Computed values

When MgSiN2 in R-3m is calculated with vdW-DF2, the volume is 14.2 Å^3/atom.
We ran vdW-DF3-opt1 on MoSi5C6 in P3m1 and found that its volume is 10.8 Å^3/atom.
We ran LAK on WAg2Cu in P4/mmm and found that its volume is 16.3 Å^3/atom.
When Mg3MoP4 in Pmn2_1, no. 31 (+1% uniaxial strain along [100]) is calculated with PET-OMAD-S (machine-learned potential), the volume is 23.5 Å^3/atom.